Simulation summary

Pu2ZnBi4 (P-4m2, no. 115)
functional: r²SCAN
shear modulus: 29 GPa
Young's modulus: 74 GPa

Mg4ZnO5 (I4/m, no. 87)
functional: r²SCAN
shear modulus: 121 GPa
Young's modulus: 293 GPa